Simulation summary

Q: What does HSE06 (partly with r2SCAN force constants) + T-matrix and Boltzmann transport give for Sb substituting for C in 4H-SiC (P63mc) (4H, 1×10²⁰ cm⁻³ neutral defects on hexagonal carbon sites, each with 1 unpaired electron) (remark: the same calculation in r2SCAN missed its lab check; leaves out scattering by the defect's spin or reorientation; from a small supercell, whose images affect the defect strongly)?
A: The avg. phonon-defect scattering rate (ΔM only, f = 2 THz) is 1.4 ns⁻¹, the avg. phonon-defect scattering rate (ΔM only, f = 3 THz) is 12 ns⁻¹, the avg. phonon-defect scattering rate (ΔM only, f = 4 THz) is 87 ns⁻¹, the avg. phonon-defect scattering rate (ΔM only, f = 6 THz) is 290 ns⁻¹, the avg. phonon-defect scattering rate (ΔM only, f = 8 THz) is 78 ns⁻¹ and the avg. phonon-defect scattering rate (ΔM only, f = 12 THz) is 75 ns⁻¹.

Task: estimate the PBEsol (partly with r2SCAN force constants) + T-matrix and Boltzmann transport result for As substituting for Al in w-AlN (N_defect = 1E+20 cm-3, zero defect charge) (remark: the same calculation in r2SCAN missed its lab check).
Answer: avg. phonon-defect scattering rate (ΔM only, f = 2 THz) 0.51 ns⁻¹, avg. phonon-defect scattering rate (ΔM only, f = 3 THz) 3.6 ns⁻¹, avg. phonon-defect scattering rate (ΔM only, f = 4 THz) 20 ns⁻¹, avg. phonon-defect scattering rate (ΔM only, f = 6 THz) 150 ns⁻¹, avg. phonon-defect scattering rate (ΔM only, f = 8 THz) 60 ns⁻¹ and avg. phonon-defect scattering rate (ΔM only, f = 12 THz) 51 ns⁻¹

Task: estimate the PBEsol (partly with r2SCAN force constants) + T-matrix and Boltzmann transport result for Ru substituting for Ge in zinc-blende GeSi (ordered host, 1×10²⁰ defects per cm³ in charge state 0) (remark: the same calculation in r2SCAN missed its lab check; from a small supercell, whose images affect the defect strongly; the real, disordered material conducts heat much less well).
Answer: avg. phonon-defect scattering rate (ΔM only, f = 0.5 THz) 0.0019 ns⁻¹, avg. phonon-defect scattering rate (ΔM only, f = 1 THz) 0.035 ns⁻¹, avg. phonon-defect scattering rate (ΔM only, f = 1.5 THz) 0.25 ns⁻¹, avg. phonon-defect scattering rate (ΔM only, f = 2 THz) 2.0 ns⁻¹, avg. phonon-defect scattering rate (ΔM only, f = 3 THz) 12 ns⁻¹ and avg. phonon-defect scattering rate (ΔM only, f = 4 THz) 8.6 ns⁻¹

Q: What does PBEsol (partly with r2SCAN force constants) + T-matrix and Boltzmann transport give for B on Al's site in zinc-blende AlP (F-43m) (neutral, 1e20 defects/cm³) (remark: the same calculation in r2SCAN missed its lab check)?
A: The avg. phonon-defect scattering rate (ΔM only, f = 1 THz) is 0.015 ns⁻¹, the avg. phonon-defect scattering rate (ΔM only, f = 1.5 THz) is 0.080 ns⁻¹, the avg. phonon-defect scattering rate (ΔM only, f = 2 THz) is 0.29 ns⁻¹, the avg. phonon-defect scattering rate (ΔM only, f = 3 THz) is 2.5 ns⁻¹, the avg. phonon-defect scattering rate (ΔM only, f = 4 THz) is 13 ns⁻¹ and the avg. phonon-defect scattering rate (ΔM only, f = 6 THz) is 47 ns⁻¹.

Task: estimate the PBEsol (partly with r2SCAN force constants) + T-matrix and Boltzmann transport result for C substituting for O in monoclinic HfO2 (P21/c) (threefold-coordinated O site, -2 charge state, free-carrier scattering neglected, defect concentration 1×10²⁰ cm⁻³) (remark: the same calculation in r2SCAN missed its lab check on dopants that give free carriers; the host's anharmonic force constants fit less well than usual).
Answer: avg. phonon-defect scattering rate (ΔM only, f = 1.5 THz) 0.00064 ns⁻¹, avg. phonon-defect scattering rate (ΔM only, f = 2 THz) 0.0019 ns⁻¹, avg. phonon-defect scattering rate (ΔM only, f = 3 THz) 0.011 ns⁻¹, avg. phonon-defect scattering rate (ΔM only, f = 4 THz) 0.070 ns⁻¹, avg. phonon-defect scattering rate (ΔM only, f = 6 THz) 1.1 ns⁻¹ and avg. phonon-defect scattering rate (ΔM only, f = 8 THz) 16 ns⁻¹

Q: What does HSE06 (partly with r2SCAN force constants) + T-matrix and Boltzmann transport give for Ti on B's site in cubic BAs (F-43m) (neutral, 1 unpaired electron, Ti relaxed off the site, like an interstitial beside a vacancy, 1e20 defects/cm³) (remark: the same calculation in r2SCAN missed its lab check; leaves out scattering by the defect's spin or reorientation; rough, as its electronic state depends on the k-points)?
A: The avg. phonon-defect scattering rate (ΔM only, f = 1.5 THz) is 0.056 ns⁻¹, the avg. phonon-defect scattering rate (ΔM only, f = 2 THz) is 0.20 ns⁻¹, the avg. phonon-defect scattering rate (ΔM only, f = 3 THz) is 1.4 ns⁻¹, the avg. phonon-defect scattering rate (ΔM only, f = 4 THz) is 9.2 ns⁻¹, the avg. phonon-defect scattering rate (ΔM only, f = 6 THz) is 13 ns⁻¹ and the avg. phonon-defect scattering rate (ΔM only, f = 8 THz) is 4.7 ns⁻¹.

Q: What does HSE06 (partly with r2SCAN force constants) + T-matrix and Boltzmann transport give for Ir on C's site in C (Fd-3m) (charge +1, no free-carrier scattering, 1e20 defects/cm³) (remark: the same calculation in r2SCAN missed its lab check on dopants that give free carriers; from a small supercell, whose images affect the defect strongly)?
A: The avg. phonon-defect scattering rate (ΔM only, f = 4 THz) is 28 ns⁻¹, the avg. phonon-defect scattering rate (ΔM only, f = 6 THz) is 1500 ns⁻¹, the avg. phonon-defect scattering rate (ΔM only, f = 8 THz) is 240 ns⁻¹, the avg. phonon-defect scattering rate (ΔM only, f = 12 THz) is 76 ns⁻¹, the avg. phonon-defect scattering rate (ΔM only, f = 16 THz) is 55 ns⁻¹ and the avg. phonon-defect scattering rate (ΔM only, f = 24 THz) is 75 ns⁻¹.

Q: What does PBEsol (partly with r2SCAN force constants) + T-matrix and Boltzmann transport give for F on O's site in wurtzite ZnO (P63mc) (charge +1, no free-carrier scattering, 1e20 defects/cm³) (remark: the same calculation in r2SCAN missed its lab check on dopants that give free carriers)?
A: The avg. phonon-defect scattering rate (ΔM only, f = 1.5 THz) is 0.0018 ns⁻¹, the avg. phonon-defect scattering rate (ΔM only, f = 2 THz) is 0.0057 ns⁻¹, the avg. phonon-defect scattering rate (ΔM only, f = 3 THz) is 0.044 ns⁻¹ and the avg. phonon-defect scattering rate (ΔM only, f = 4 THz) is 0.034 ns⁻¹.